Calculated properties

r²SCAN run on Al2Mn2Ge (space group C2/m), (110) surface plane finished: E_surf = 1.29 J/m²
r²SCAN run on Ta2NbPt3 (space group Pmma), (102) surface finished: E_surf = 2.52 J/m²
r²SCAN run on AuPt31S32 (space group Immm), (110) surface plane finished: E_surf = 1.07 J/m²
r²SCAN run on AlReSc (space group Cmcm), (011) surface plane finished: E_surf = 2.06 J/m²
r²SCAN run on PbMg7Hg4Zn4S16 (space group I-4), (114) surface finished: E_surf = 0.44 J/m²
r²SCAN run on Ru2Lu7Te2 (space group Imm2), (021) surface plane (remark: perhaps lowered by a distortion) finished: E_surf = 0.90 J/m²
r²SCAN run on CuHfGeAs (space group P4/nmm), (102) surface plane finished: E_surf = 1.23 J/m²
r²SCAN run on LuAu2 (space group I4/mmm), (110) surface finished: E_surf = 1.11 J/m²
r²SCAN run on Sc4Pd3In (space group Im-3m), (211) surface finished: E_surf = 1.25 J/m²
r²SCAN run on NbMg15Si16O48 (space group Cm), (010) surface plane finished: E_surf = 0.80 J/m²
GGA-PBEsol run on Al4Au4Sr3 (space group I-43m), (411) surface plane finished: E_surf = 0.99 J/m²
r2SCAN+U run on Mn2TiO4 (space group P4322), (103) surface (remark: may be polar) finished: E_surf = 1.23 J/m²
r²SCAN run on Hf8Cr8PbAg7S32 (space group Fmm2), (001) surface plane finished: E_surf = 0.58 J/m²
r²SCAN run on GaAg5Pd6 (space group Immm), (011) surface plane finished: E_surf = 1.32 J/m²
r²SCAN run on ZrHfN (space group P3m1), (0001) surface plane finished: E_surf = 2.12 J/m²
r²SCAN run on InPdGd (space group Pnma), (101) surface plane finished: E_surf = 1.19 J/m²